Calculated properties

1. thermal ALD of W on W(110) from W(CO)6, then HCHO, doses: 10 Pa for 2 s then 100 Pa for 10 s, with 5 s purges: a mean-field microkinetic model on optB88-vdW//rev-vdW-DF2 (worse than guessing on published processes) (remark: this model missed its lab check; the model has no sink for the precursor's carbon, so any that stays limits growth; saturation is unsure, as dense layers rebuild the surface; no growth of W, with solid C favoured; that may be false, as this functional puts deposition too far uphill) net GPC (W, 100 °C) 0.00 atoms/nm², net GPC (W, 200 °C) 0.00 atoms/nm², net GPC (W, 300 °C) 0.00 atoms/nm², net GPC (W, 400 °C) 0.00 atoms/nm²